Calculated properties

Formula; Space group; Case; Method; Result
W2SeTe3; Pm; -; PBE+D3(BJ); formation energy -0.2 eV per atom
Ge₂SSe; -; 2D slab; PBEsol; ionization energy 4.8 eV
YScInN₃; P3m1; point defect V_Sc (q = 0), 24-atom simulation cell; PBEsol; largest spin moment on one atom 0.159 μB
ScTaAl₂(100) surface; Pmn2₁; thickness t = 5.7 Å; PBEsol; "mean distance to the nearest neighbour 2.706 Å; distance between the film's outermost nuclei 4.921 Å; shortest distance between two atoms 2.583 Å"